Computed values

formula  space group  system  theory  remark  result
Si$_{2}$H$_{6}$* → SiH$_{3}$SiH$_{2}$* + H* on the Mo/Si-terminated (110) surface of tetragonal MoSi$_{2}$  -  -  harmonic transition-state theory on RPBE//rev-vdW-DF2  it probably has a faster way to split  log10 of the reaction probability per collision from the gas (300 °C) -1.0
PbTiO$_{3}$(001) thin-film capacitor (polar tetragonal P4mm phase) with Rh-terminated RhAl(001) electrodes at zero bias (short circuit)  -  17 cation planes thick, ending in TiO2, CsCl-type RhAl strained to fit the film, abrupt single-domain model  PBEsol with a finer k-mesh on r2SCAN+rVV10 geometries  the same calculation in r2SCAN+rVV10 missed its lab check; the electrode is strained by up to 7.8%; carriers spilled into the film in r2SCAN+rVV10, so barriers and fields reflect a pinned band edge, not the interface; includes any change in the interface's bonding  change in the electron barrier on polarization switching (pointing away from the electrode minus toward it) 0.93 eV
3-cation-layer free-standing R3 HfO$_{2}$(111) slab  -  indexed on a 5.1 × 5.1 × 5.1 Å cell, bare, faces named by its polarization as cut  r2SCAN on r2SCAN+rVV10 geometries  not checked against measurements; the film left that phase as it relaxed, and what it became depends on the search  excess energy per surface area (mean of both faces, relative to the crystal) 1.134 J/m²; energy relative to the bulk monoclinic (P21/c) phase 723.2 meV per cation; vacuum level at the polarization's positive face minus that at its negative face 0.00 eV
thermal ALD of IrSi on Si-terminated IrSi(011) (b < a < c setting) using Ir(acac)3 followed by SiH$_{2}$Cl$_{2}$  -  doses: 10 Pa for 2 s then 100 Pa for 10 s, with 5 s purges, acac: acetylacetonate  a mean-field microkinetic model on RPBE//rev-vdW-DF2 (worse than guessing on published processes)  this model missed its lab check; growth from the precursor alone may be false; the model has no sink for the precursor's carbon, so any that stays limits growth; some by-products' volatility is assumed; no growth of IrSi; that may be false, as this functional puts deposition too far uphill  net Ir growth per cycle (100 °C) 0.00 atoms/nm²; net Si growth per cycle (100 °C) 0.00 atoms/nm²; net Ir growth per cycle (200 °C) 0.00 atoms/nm²; net Si growth per cycle (200 °C) 0.00 atoms/nm²
pseudomorphic Ge on Si(001)  -  mean line of the regular Ge atoms inside the Ge in a stack  PBEsol on HSE06 geometries  one small model of the interface  standard deviation over atoms of the initial-state Ge 2p shift 0.00 eV
aluminium arsenide  No. 216  in shear on (111) along [11-2], other stresses relaxed  r²SCAN  -  stiffness of the softest long-wavelength acoustic wave (at 35% shear strain) 5.5 GPa
a vacancy of Ge in free-standing monolayer GeSe (puckered)  -  -  HSE06  not checked against measurements  formation energy when neutral (from diamond-structure Ge) 0.73 eV; formation energy when neutral (Ge-rich) 0.73 eV; formation energy when neutral (Se-rich) 0.37 eV
reaction cyclo[CH2CH2CH2CH2CH2CH]* → cyclo[CH2CH2CH2CH2CHCH]* + H* on Si-terminated TiSi(210) (axes b < c < a)  -  -  harmonic transition-state theory on rev-vdW-DF2  this method missed its lab check on barriers  log10 of the forward rate constant in s⁻¹ (200 °C) 6.3; log10 of the forward rate constant in s⁻¹ (300 °C) 7.6; log10 of the forward rate constant in s⁻¹ (400 °C) 8.6; log10 of the backward rate constant in s⁻¹ (300 °C, per site at unit coverages) 8.0
monoclinic ZrO2  P21/c  Si on O's site, on the 4e site with 3 Zr + 1 O neighbours at a mean 2.21 Å  DD-RSH-CAM  -  distance from the Si atom to its nearest neighbour, O (charge +6) 1.60 Å; displacement of the Si atom from the lattice site (charge +6) 2.47 Å; distance from the Si atom to its nearest neighbour, O (charge +4) 1.65 Å; displacement of the Si atom from the lattice site (charge +4) 1.33 Å; distance from the Si atom to its nearest neighbour, O (charge +2) 1.69 Å; displacement of the Si atom from the lattice site (charge +2) 1.43 Å
gas-phase dissociative ionization e⁻ + Ru(CO)(PMe3) → Ru(CO)⁺ + PMe3 + 2 e⁻  -  -  r2SCAN-D4//ωB97X-D3(BJ)  not checked against measurements; a ground state's spin is unsure  thermochemical threshold energy at 0 K 9.73 eV
O vacancy in the near-interface region of a SiO$_{2}$/Si$_{3}$N$_{4}$ heterostructure  -  0.4 Å into the amorphous Si3N4 from interface 2, at a site bonded to 2 Si  HISS  one site in one model; the same calculation in HSE06 missed its lab check  transition level above valence band of amorphous Si3N4 (+2/0) 1.11 eV
am-In$_{2}$O$_{3}$  -  O atom (bonded to 3 In; 3.08 Å from the defect) (the higher in shift of 2 such) at an O vacancy holding one H (charge -1; as H on metal; the missing O was bonded to 3 In; nearest metals In at 2.1 Å, In at 2.4 Å, In at 2.5 Å, In at 3.2 Å and In at 3.6 Å)  r²SCAN  not checked against measurements; a learned potential made the glass; it may ionize in a larger cell; metals trap two of the electrons, and in HSE06 such forms are almost never as stable as charge +1; includes a lasting rearrangement of the glass; without the cell's charged background, about 0.2 eV higher per unit of positive charge; with the core hole its sign may differ  initial-state O 1s binding-energy shift (relative to its element's mean in the defect-free film) -0.15 eV; initial-state O 1s binding-energy shift (relative to the same atom without the defect) -0.38 eV
gallium mononitride  -  ($\mathrm{Al_{Ga}}$–$\mathrm{F_{i}}$) defect complex, charge -1, atom: F with 1 Al at 1.81 Å, 2 Ga at 2.00 to 2.01 Å and 3 N at 2.27 to 2.34 Å, part of the defect  PBEsol ΔSCF on r2SCAN geometries  such values missed their lab check, which had only other elements  core-level F 1s binding-energy shift (relative to F on N's site at charge +2) -2.84 eV
bare amorphous InGaZnO4  -  surface Zn atom (bonded to 3 O, and to Cl of the adsorbate; 1.7 Å below the adsorbate-free surface's top heavy atom) beside reacted BCl3 (split into BCl2 (on O and Zn) and Cl (on Ga)), coverage 0.86 per nm²  r2SCAN on r2SCAN+rVV10 geometries  one small patch, and a learned potential made the glass; other products may be lower  Bader charge of Zn (ground state) 1.29 e; Bader charge of Zn (with the core hole, counting its charge) 1.87 e
free pair of neutral rhodium and tantalum atoms  -  lowest electronic state found, relative to the separate atoms  scalar-relativistic CCSD(T)  not checked against measurements; lacks spin-orbit coupling, which matters here  interaction energy (1.2 Å apart) 77.64 eV; interaction energy (1.3 Å apart) 44.68 eV; interaction energy (1.4 Å apart) 24.34 eV; interaction energy (1.5 Å apart) 11.86 eV; interaction energy (1.6 Å apart) 4.298 eV; interaction energy (1.8 Å apart) -2.714 eV
model SiOCH: methylated a-SiO$_{2}$, 2.8 Si-CH$_{3}$ nm⁻², 1.4 OH nm⁻²  -  tetrakis(dimethylamido)hafnium adsorbed on a full inhibitor layer of acetic acid (bound by AcOH + OH* → C2H3O2* + H2O; 0.7 per nm²), 1.45 nm² cell  optB88-vdW//r2SCAN+rVV10  not checked against measurements; one patch of a glass that a learned potential made; the slab may have a lower form  molecular adsorption energy (negative if bound) -1.09 eV
wurtzite AlN co-doped with Mg (16.7% of cation sites) and Zr (16.7% of cation sites)  -  (0001) film at 0% biaxial strain, one quasi-random Al32Mg8Zr8N48 cell  LDA  the same calculation in r2SCAN+rVV10 missed its lab check  electromechanical coupling kt² 20.9 %
sapphire (aluminum(III) oxide)  -  $\mathrm{Sr_{Al}}$  r2SCAN with HSE06 band edges + a polaron self-interaction correction  the host's gap may be too narrow; this method missed its lab check  transition level above valence band (0/-1) 2.16 eV; transition level below conduction band (0/-1) 5.95 eV
H-passivated Si(100)-2×1 with each dimer atom bonded to one H  -  reaction Si-H* + Hacac → Si-acac* + H2 (Hacac = acetylacetone (enol)), 1.18 nm² cell, gas at 10 Pa  transition-state theory on rev-vdW-DF2//r2SCAN+rVV10  not checked against measurements  log10 of the rate constant of desorption of the gaseous product in s⁻¹ (250 °C) 12.5
amorphous In-Ga-Zn oxide (In:Ga:Zn = 10:1:1)  -  Ga atom (bonded to 4 O; 2.85 Å from the defect) at interstitial H (charge -1; as a hydroxyl; nearest metals In at 2.5 Å, In at 2.8 Å, In at 2.8 Å, Ga at 2.8 Å and Zn at 2.9 Å)  r²SCAN  such values missed their lab check; a learned potential made the glass; it may ionize in a larger cell; metals trap two of the electrons, and in HSE06 such forms are almost never as stable as charge +1; includes a lasting rearrangement of the glass; the sign means little, as η is near 1  quadrupole coupling C_Q of ⁷¹Ga -21.6 MHz; field-gradient asymmetry η 0.95
beta-Si3N4  P63/m  Bi on Si's site, net spin 1 μB at charge 0 and 0 μB at charge -1, in a metastable form at charge 0  DD-r2SCAN  it has rearranged away from the named sites; one charge is never the lowest (negative U)  transition level above valence band (0/-1) 2.37 eV; transition level below conduction band (0/-1) 4.58 eV
the reaction CH2C(O)CHC* → CHC(O)CHC* + H* on Mo(110)  -  -  r2SCAN+rVV10//rev-vdW-DF2  not checked against measurements  reaction energy (each species adsorbed separately) 0.00 eV
W substituting for Ga, with H added, near the a-Al$_{2}$O$_{3}$/a-InGa$_{3}$Zn$_{2}$O$_{8}$ interface  -  0.6 Å into the amorphous InGa3Zn2O8 from interface 1  r²SCAN  one site in one model; includes a wider rearrangement of the stack; the passivant doesn't stay bonded at the defect; binding against interstitial H probably comes from the glass's unlike sites, not an attraction; an unsure charge correction; not checked against measurements  binding energy (positive if bound) relative to interstitial H 5.5 Å into the amorphous InGa3Zn2O8 (Fermi level at mid-gap of amorphous InGa3Zn2O8) 1.49 eV
reaction Ti(CH3CH(CH3)O)2(NH2)* → Ti(CH3CH(CH3)OH)(CH3CH(CH3)O)(NH)* on N/Ti-terminated TiN(100)  -  -  RPBE//rev-vdW-DF2  this method puts whole depositions too far uphill  reaction energy (each species adsorbed separately) 1.44 eV
(0001) Al$_{0.25}$Ga$_{0.75}$N capped with Al$_{2}$O$_{3}$  -  O atom (bonded to 3 Al at 1.76 to 1.86 Å; 2.5 Å from the defect's centre; 2.9 Å into the amorphous Al2O3 from the interface at the N face (000-1) of Al0.25Ga0.75N) at an O vacancy (charge +2; 1.1 Å into the amorphous Al2O3 from the interface at the N face (000-1) of Al0.25Ga0.75N) in a stack  r2SCAN ΔSCF on HSE06 geometries  atoms' shifts narrowly missed their lab check; one small model of the interface; the glass has partly ordered; includes a wider rearrangement of the stack  core-level O 1s binding-energy shift (relative to the mean line inside the amorphous Al2O3 without the defect) 1.14 eV
4-atom Mo cluster on bare C54-TiSi2(001)  -  lowest form found, unreacted with the surface  RPBE  the same calculation in r2SCAN+rVV10 missed its lab check; rests on an intact structure that is metastable against reacting with the surface; the thin slab distorts; the surface is metastable, as it has a lower form  binding energy per atom against isolated adatoms (positive if bound) 0.78 eV; energy to detach one atom as an isolated adatom 1.54 eV; energy per atom relative to the bulk metal 1.06 eV; binding energy per atom against free atoms (positive if bound) 4.59 eV; energy to split into adsorbed clusters of 2 and 2 atoms 1.72 eV
S at the Σ9 symmetric tilt GB in fcc Rh with boundary plane (221) and tilt axis [1$\bar{1}$0]  -  1.15 solute atoms per nm²  r²SCAN  this method missed its lab check  segregation energy from its most stable site in bulk Rh (negative if bound) (most stable site) -1.64 eV
one Co atom on free-standing monolayer h-BN with a single B vacancy whose 3 rim atoms are replaced by O  -  where it lands  r2SCAN+rVV10  -  Bader charge of Co 0.10 e; Hirshfeld moment of Co 2.79 μB; net spin moment 3 μB; shortest Co-O distance 2.25 Å
dimolybdenum nitride  No. 141  $\mathrm{Ta_{i}}$  optB86b-vdW on r2SCAN geometries  not checked against measurements; the host's order may not be its lowest; the perfect host can distort, which makes this less sure; the whole cell distorts, so it may depend on the cell's size; a lower, rearranged form of the interstitial may be missing; it pushes an atom of Mo off its site  solution energy (against bulk Ta) 5.71 eV
gas-phase reaction Ti(NMe2)4 + NH3 → Ti(NH2)(NMe2)3 + HNMe2  -  -  CCSD(T)//PBE0-D3(BJ)  not checked against measurements  reaction enthalpy at 298 K 16.3 kJ/mol
Σ83 (735)[11-2] symmetric tilt grain boundary in diamond-cubic C  -  -  HSE06  not checked against measurements  grain boundary energy 4.583 J/m²
gas-phase reaction SbMe2Cl → SbMe2 + Cl  -  -  CCSD(T)//PBE0-D3(BJ)  -  bond dissociation enthalpy at 298 K 339.2 kJ/mol